| formula | case | functional | remark | E_pass (N₂ and H₂ molecular references, < 0 if exothermic) at EF = E_midgap of amorphous InGaZnO₄ [eV] | E_pass for NH₃ passivation with H₂ evolution, negative if exothermic, EF = midgap of amorphous InGaZnO₄ [eV] |
|---|---|---|---|---|---|
| vacant O site with NH introduced, near the interface of amorphous Al₂O₃ on amorphous InGaZnO₄ | d_int = 1.5 Å (in a-InGaZnO₄, from interface #1) | r2SCAN | one site in one model; a nearby site is lower; a lower state of another sort isn't counted; a lower structure may be missing; not checked against measurements | 0.33 | 1.32 |